Calculated properties

HSE06 on r2SCAN geometries predicts that substitutional Fe on the In site at the P-core 90° Shockley partial in cubic InP in F-43m (Burgers vector 1/6⟨112⟩, line along ⟨110⟩, glide plane (111), core structure: glide set, with the double-period reconstruction, one defect per 16.7 Å of line) (remark: the same calculation in r2SCAN missed its lab check in Si; includes the potential of a charged line, which depends on the cell) has a binding energy to the dislocation (positive if they attract, charge -1) of 0.56 eV. HSE06 on r2SCAN geometries gives cadmium on the gallium sublattice at a threading edge dislocation with b = 1/3⟨11-20⟩ in hexagonal GaN in P63mc (Burgers vector 1/3⟨11-20⟩, line along [0001], glide plane (1-100), core structure: 8 ring, one defect per 10.4 Å of line) (remark: the same calculation in r2SCAN missed its lab check in Si; the clean core has a lower form, which was corrected for) a binding energy to the dislocation (positive if they attract, charge -1) of 1.99 eV and a binding energy to the dislocation (positive if they attract, charge 0) of 2.75 eV.